β-Si3N4(10-10) with 4.5 × 10¹⁴ NH2/cm² and 4.5 × 10¹⁴ NH/cm², etch step (*N)3Si(NH2) + HF(g) + NH3(g) → (*N)2SiF(NH2) + *NH + NH3(g) (HF breaking the Si-N back bond, with NH3 as the proton's relay), lateral cell size: 1.32 nm² | r2SCAN+rVV10 | zero-point correction to the co-adsorption energy of both molecules before reaction: 0.15 eV | zero-point correction to the reaction energy (from the separated reactants to the separated products): 0.11 eV